Calculated properties

In8Sc7CaHTe16 in #1, spin-restricted by r²SCAN+rVV10 => ρ 5.77 g/cm³, crystal binding energy relative to isolated atoms 3.83 eV per atom, DOS at the Fermi level 0.171 per eV per atom
Hf3ScCsSe8 in #164 by r²SCAN+rVV10 => ρ 5.07 g/cm³, crystal binding energy relative to isolated atoms 5.25 eV per atom
thallium(I) metavanadate in #57 by r²SCAN+U+rVV10 => ρ 6.25 g/cm³ [experimental value: density = 6.09 g/cm³ (290 K)]
Hf2LuN2 in #166 by DFT (r2SCAN) => ρ 12.78 g/cm³, formation energy ΔEcp relative to the most competing phases 26 meV atom⁻¹, crystal binding energy relative to isolated atoms 6.96 eV per atom, DOS at the Fermi level 0.39 per eV per atom
Hf2Sr3O7 in #68 by DFT (r2SCAN) => ρ 6.96 g/cm³, formation energy ΔEcp relative to the most competing phases 11 meV atom⁻¹, crystal binding energy relative to isolated atoms 6.69 eV per atom
Pt2Cr3N2 in #164 by DFT (r2SCAN) => ρ 12.01 g/cm³, formation energy ΔEcp relative to the most competing phases 154 meV atom⁻¹, crystal binding energy relative to isolated atoms 5.00 eV per atom, DOS at the Fermi level 0.48 per eV per atom
Rh2KSb2 in #139 by r²SCAN+rVV10 => ρ 6.61 g/cm³, crystal binding energy relative to isolated atoms 4.13 eV per atom, DOS at the Fermi level 0.337 per eV per atom
Pt8Ni3Co in #164 by DFT (r2SCAN) => ρ 17.55 g/cm³, formation energy ΔEcp relative to the most competing phases 8 meV atom⁻¹, crystal binding energy relative to isolated atoms 5.47 eV per atom, DOS at the Fermi level 0.52 per eV per atom
beryllium monosulfide in #160 by DFT (r2SCAN) => ρ 2.36 g/cm³, formation energy ΔEcp relative to the most competing phases 6 meV atom⁻¹, crystal binding energy relative to isolated atoms 4.59 eV per atom [experimental value: BeS (F-43m): density = 2.4 g/cm³ (298 K), cohesive energy = 824 kJ/mol (heats of formation)]
Zr2As2O9 in #63 by DFT (r2SCAN) => ρ 4.27 g/cm³, formation energy ΔEcp relative to the most competing phases 136 meV atom⁻¹, crystal binding energy relative to isolated atoms 5.57 eV per atom
V26Nb26TaYC54 in #164 by DFT-PBEsol => ρ 7.16 g/cm³, formation energy ΔEcp relative to the most competing phases 99 meV atom⁻¹, DOS at the Fermi level 0.46 per eV per atom
LaCa4AsSe4 in #87 by r²SCAN+rVV10 => ρ 4.29 g/cm³, formation energy ΔEcp relative to the most competing phases 39 meV atom⁻¹, crystal binding energy relative to isolated atoms 4.89 eV per atom
cobalt sulfoantimonide in #198 by DFT (r2SCAN) => ρ 7.12 g/cm³, formation energy ΔEcp relative to the most competing phases 21 meV atom⁻¹, crystal binding energy relative to isolated atoms 3.76 eV per atom [experimental value: density = 7.08 g/cm³ (ullmannite type, 298 K, high-pressure modification, X-ray density)]
anhydrous magnesium chloride in #122 by r²SCAN+rVV10 => ρ 1.98 g/cm³, crystal binding energy relative to isolated atoms 3.58 eV per atom [experimental value: MgCl2 (R-3m): density = 2.316 g/cm³ (293 K), cohesive energy = 256.9 kcal/mol]
PaOI3 in #62 by r²SCAN+rVV10 => ρ 6.00 g/cm³, formation energy ΔEcp relative to the most competing phases -28 meV atom⁻¹, crystal binding energy relative to isolated atoms 4.71 eV per atom
Pt15Ru8Hf5B4 in #187 by DFT (r2SCAN) => ρ 16.92 g/cm³, formation energy ΔEcp relative to the most competing phases 108 meV atom⁻¹, crystal binding energy relative to isolated atoms 6.70 eV per atom, DOS at the Fermi level 0.53 per eV per atom